Calculations on a N$_\text{O}$ center in cuprite Cu$_2$O (ground-state configuration in each charge state) with HSE06 hybrid DFT (remark: not checked against measurements) yield a principal value of the isotropic elastic dipole tensor, P, for q = -1 and E$_F$ = E$_{VBM}$ (positive = expansive) of -1.9 eV.

With HSE06 on r²SCAN geometries, we obtain for an O atom (neighbours Ga at 1.96 Å (which has 6 O), In at 2.10 Å (6 O), In at 2.14 Å (5 O); 2.59 Å from the defect) at interstitial H (charge -1; as H on metal; nearest metals In at 1.8 Å, In at 1.8 Å, Ga at 2.7 Å, Ga at 3.1 Å and In at 3.2 Å) in amorphous InGaZnO$_4$ (a-InGaZnO$_4$) (remark: such values missed their lab check; a learned potential made the glass; usually not the lowest form at this charge) a ¹⁷O quadrupole coupling constant (C_Q) of 5.36 MHz and an EFG tensor asymmetry of 0.32.

Calculations on the gas-phase reaction C$_6$F$_{12}$O⁺ → CF$_3$CFC(O)CF(CF$_3$)$_2$⁺ (rearranged) + F (parent molecule: perfluoro(2-methyl-3-pentanone)) with ωB97M-V//ωB97X-D3(BJ) (remark: not checked against measurements) yield a D(0 K) of 2.87 eV.

With HSE06 hybrid DFT, we obtain for interstitial H near the interface of Si3N4 on the polar faces of Al0.25Ga0.75N (5.4 Å into the amorphous Si3N4 from interface 2, the N face, (000-1), of Al0.25Ga0.75N against Si3N4, bonded to 1 N at charge +1, bonded to 1 Si at charge -1) (remark: one site in one model; includes a wider rearrangement of the stack; not converged with the cell's size; this method missed its lab check) an effective correlation energy U (negative for negative-U behavior), charge state 0 of -2.36 eV.

Calculations on Cl on the Si site at the (111) twin boundary in MnP-type NiSi (one solute per 1.14 nm² of boundary area) with RPBE (remark: not checked against measurements; the cut leaves faces that lie above the crystal's plain ones) yield a Rice-Wang change in work of separation per solute atom, solute at its most stable site on either fracture surface (negative if embrittling) of -3.56 eV.

With HSE06 hybrid DFT, we obtain for Ga on Al's site in alpha-Al2O3 (space group R-3c) (in its lowest form at each charge) (remark: the supercell may bias an open shell's anisotropy; not checked against measurements) a min eig(P$_{ij}$), elastic dipole tensor, q = +1, E$_F$ − E$_{VBM}$ = 0 (positive for expansion) of 4.8 eV, a middle eigenvalue of the elastic dipole tensor, charge state +1, E$_F$ at the valence band maximum (positive for lattice expansion) of 5.8 eV and a largest elastic dipole eigenvalue at charge +1, Fermi energy at the valence-band maximum (positive if the lattice expands) of 11.0 eV.

With r²SCAN+rVV10, we obtain for TiO$_2$ (anatase) ((101) epilayer with 0% biaxial strain, sp. gr. I41/amd) (remark: not checked against measurements) a normalized projection of the VBM onto O atoms of 0.97 and a CBM Ti fraction of 0.98.

Calculations on the gas-phase ion-pair formation e⁻ + AlCl2(NH2) → AlCl2⁺ + NH2⁻ + e⁻ with CCSD(T)//ωB97X-D3(BJ) (remark: not checked against measurements) yield a 0 K thermochemical threshold energy of 11.71 eV.

Calculations on the reaction MoCp2Cl2* + O* → Mo(cyclo[CCHCHCHCH])CpCl2* + OH* on Mo(110) with RPBE//rev-vdW-DF2 (remark: the path may rise further; the barrier may be far too high, as the path may not begin at the reactant's lowest pose; only an estimate, as no saddle converged; further bonds break past the saddle) yield an E$_a$ relative to separately adsorbed reactants of 0.49 eV.

With rev-vdW-DF2, we obtain for cyclo[C(C)CCHCHCH] adsorbed on Rh(111) (remark: this method missed its lab check) a reaction energy of formation from gaseous CH$_4$ and gaseous H$_2$ of 6.76 eV.

With ωB97X-D3(BJ), we obtain for gaseous GeClI2 (name: chlorodiiodogermyl radical) a d(Ge–Cl) of 2.150 angstrom, a central atom–ligand distance d(Ge–I) of 2.490 angstrom, an angle between the Ge–Cl and Ge–I bonds of 108 deg and a θ_I-Ge-I of 111 deg.

With r²SCAN+rVV10, we obtain for initially bare Si0.5Ge0.5(100), with buckled dimers (p(2×2)), after adsorbing 3.3 HCl per nm² (1.23 nm² supercell) (remark: one random arrangement of the alloy) an average Bader charge on added Cl atoms coordinated to 1 Si of -0.78 e and a mean length of the Cl-Si bonds formed by added Cl with Si coordination number 1 of 2.075 angstrom.

With r2SCAN meta-GGA, we obtain for a Ga atom (neighbours O at 1.86, 1.87 and 1.89 Å; H at 1.64 Å; nearest metal Ga at 3.22 Å; 1.64 Å from the defect) at an O vacancy holding two H (charge +2; as one H on metal and a hydroxyl; the missing O was bonded to 1 In and 3 Ga; nearest metals Ga at 1.9 Å, Ga at 2.2 Å, Ga at 2.3 Å, In at 2.5 Å and Ga at 3.6 Å) in In-Ga-O in the amorphous phase (In:Ga at. ratio 1:5) (remark: such values missed their lab check; a learned potential made the glass) a C_Q (e²qQ/h) of ⁷¹Ga of -6.7 MHz and an EFG tensor asymmetry of 0.86.

Calculations on ZrCl4 adsorbed on amorphous HfO2 with 6.7 OH per nm² (coverage 0.84 per nm², intact) with r²SCAN+rVV10 (remark: not checked against measurements; one small patch, and a learned potential made the glass; a bond of the surface opens) yield a binding energy to the surface (negative if bound) of -2.75 eV.

Calculations on an O atom (bonded to C and Hf; accepting an H bond from N; one of 3 alike) of intact adsorbed Hf(OMe)4 on a-Si$_3$N$_4$ with 4.3 NH$_2$ sites and 4.3 NH sites per nm² of surface (adsorbed at a surface density of 0.86 × 10¹⁴ per cm²) with PBEsol ΔSCF on r²SCAN+rVV10 geometries (remark: not checked against measurements; one small patch, and a learned potential made the glass; the surface is metastable, as it has a lower form) yield an O 1s core-level shift (CLS) from the O with bonded neighbors C and Hf in an isolated Hf(OMe)4 molecule of -1.41 eV.

With PBEsol on HSE06 geometries, we obtain for the H$_\text{i}$-P$_\text{C}$ associate in 4H-CSi (polytype: 4H, defect charge: +1, total spin: 1/2, C site: hexagonal, approx. defect point group: Cs) (remark: this charge is never the stable one) a total spin population on the C atoms of 0.27 electrons, a total spin population on the H atoms of 0.32 electrons, a total spin population on the P atoms of 0.11 electrons and a total spin population on the Si atoms of 0.30 electrons.

With ωB97M-V without VV10//ωB97X-D3(BJ), we obtain for gaseous MoO (name: molybdenum monoxide) (remark: not checked against measurements) an orientationally averaged static electronic polarizability of 10.3 Å³.

With ωB97M-V//ωB97X-D3(BJ), we obtain for the gas-phase silylation Ir(MeCp)(chd) + SiH4 → Ir(SiH3)(chd) + MeCpH (MeCpH: 1-methylcyclopentadiene, chd: 1,3-cyclohexadiene) a quantum tunnelling correction factor at 100 °C from the Eckart model for the highest transition state of 1, a quantum tunnelling correction factor at 200 °C from the Eckart model for the highest transition state of 1, a quantum tunnelling correction factor at 300 °C from the Eckart model for the highest transition state of 1 and a quantum tunnelling correction factor at 400 °C from the Eckart model for the highest transition state of 1.

Calculations on an isolated neutral Na–Hg atom pair (best candidate found for the electronic ground state) with scalar-relativistic r²SCAN yield an ε$_{HOMO}$(R = 1.2 Å) of -3.34 eV, an ε$_{HOMO}$(R = 1.3 Å) of -2.98 eV, an ε$_{HOMO}$(R = 1.4 Å) of -2.97 eV, an ε$_{HOMO}$(R = 1.5 Å) of -2.89 eV, an ε$_{HOMO}$(R = 1.6 Å) of -2.84 eV and an ε$_{HOMO}$(R = 1.8 Å) of -2.81 eV.

With r²SCAN+rVV10, we obtain for one Ne atom in a-SiN:H with 20 at.% H (Si$_{44}$N$_{62}$H$_{26}$ model) (at rest in the deepest energy well of a single cell, centered 2.65 Å from the closest atom of the undisturbed matrix, with a closest contact of 2.65 Å between Ne and H) (remark: the glass is a bond-switching model) a highest harmonic normal-mode frequency of the gas species with the glass network fixed of 70 cm⁻¹ and a harmonic vibrational frequency of the guest's 2nd highest mode with the glass atoms frozen of 40 cm⁻¹.

With ωB97M-V//ωB97X-D3(BJ), we obtain for the gas-phase dissociative electron attachment e⁻ + c-C5HF7 → C5F7 (SMILES FC1=[C]C(F)(F)C(F)(F)C1(F)F) + H⁻ (parent molecule: 1,3,3,4,4,5,5-heptafluorocyclopentene) (remark: not checked against measurements) a 0 K thermochemical threshold energy of 4.37 eV.

With ωB97X-D3(BJ), we obtain for gaseous NBr2⁺ (singlet, cation of: nitrogen dibromide) a zero-point energy correction of 0.106 eV.

With transition-state theory on r²SCAN+rVV10, we obtain for the reaction O-H* + MoCl5 → O-MoCl4* + HCl on methyl-terminated amorphous SiO$_2$ with residual OH (2.8 Si-CH$_3$ and 1.4 OH per nm²), a model of SiOCH (1.45 nm² supercell, gas pressure 10 Pa) (remark: this method missed its lab check on sticking probabilities; one patch of a glass that a learned potential made; the slab may have a lower form) a log10 of the net rate per site in s⁻¹ at 150 °C, ignoring competing reactions of 1.3, a log10 of the net rate per site in s⁻¹ at 250 °C, ignoring competing reactions of 0.8, a log10 of the net rate per site in s⁻¹ at 350 °C, ignoring competing reactions of 0.5 and a log10 of the net rate per site in s⁻¹ at 450 °C, ignoring competing reactions of 0.3.

Calculations on an O atom (bonded to 3 In; 3.88 Å from the defect) at an O vacancy holding two H (charge +2; as one H on metal and a hydroxyl; the missing O was bonded to 2 In, 1 Ga and 1 Zn; nearest metals In at 1.6 Å, Ga at 2.4 Å, In at 2.5 Å, Zn at 2.8 Å and In at 3.7 Å) in amorphous oxide with a metal composition of In:Ga:Zn = 4:1:1 with LAK on r²SCAN geometries (remark: such values missed their lab check; a learned potential made the glass) yield a ¹⁷O quadrupole coupling constant (C_Q) of 3.70 MHz.